r2SCAN+rVV10 gives the reaction Al-O + HF → Al-F + H-O of one molecule with one Al-O bond in amorphous Al2SiO5 (at one 1.72 Å bond picked for a low transition state, with the attacked Al bonded to 4 O, and the leaving O to 1 Si and 1 Al at an angle of 156° to the bond, before the molecule comes) (remark: a learned potential made the glass) a Bader charge on the attacked Al atom of 2.50 e and a Bader effective charge of the departing O atom of -1.63 e.

LAK + Boltzmann transport with a constant mean free path gives molybdenum monoboride (MoB) (I4_1/amd) (r2SCAN structure) (remark: not checked against measurements) a Δρ_⊥/ρ_0 (orbital, averaged over three axes, Bλ = 100 T·nm) of 1.2 %, a Δρ_⊥/ρ_0 (orbital, averaged over three axes, Bλ = 1000 T·nm) of 37 %, an ordinary (orbital) longitudinal magnetoresistance averaged over three axes at a field–mean-free-path product of 100 T nm of 0.60 % and an ordinary (orbital) longitudinal magnetoresistance averaged over three axes at a field–mean-free-path product of 1000 T nm of 17 %.

GGA-PBEsol predicts that TiO2:Al (rutile, 2 Al_Ti + 1 V_O in 16 f.u.) (lowest arrangement found, (101) film clamped to the lattice of SnO2, space group P1) (remark: not checked against measurements; the rutile cell can't hold a distortion that may lower it; for one orientation of the dopants) has a lowest optical phonon frequency at q = 0 (47-atom cell, no non-analytic correction) of 70 cm^-1 and a maximum zone-center optical frequency ω_max for the 47-atom cell excluding LO-TO splitting of 855 cm^-1.

HSE06-D3//r2SCAN+rVV10 predicts that SiH2(NHtBu)2 adsorbed on a free monolayer of MoS2 (coverage 0.72 per nm², intact) (remark: not checked against measurements) has an E_ad (negative values indicate attraction to the surface) of -0.93 eV.